Simulation summary

Formula  Space group  System  Theory  Near-Fermi-level density of states (DOS, window half-width ≈ 0.4 eV) [states/eV per atom]
intermetallic Ca$_3$Pt$_2$Ga$_4$  C2/m  point defect Co$_{Pt}$, 1 in 6  HSE06  0.415